Formula & Symmetry & System & Functional & Remark & Density of states within about 0.2 eV of the Fermi energy [states/eV per atom] \\
\hline
Al1 La1 Ni1 & P6̄2m & - & DFT (LDA) & - & 0.764 \\
ordered Ni₂Sn₀.₅Si₀.₅ & P6̄m2 & - & revTPSS & - & 0.603 \\
Hf2Mo2N3 & R3m & - & DFT-r2SCAN & - & 0.546 \\
zinc germanium arsenide (ZnGeAs₂) & R3m & +3.6% shear strain between [1-100] and [0001] & rSCAN & doubtful: the k-mesh, or the interpolation on it, may be too coarse & 0.126 \\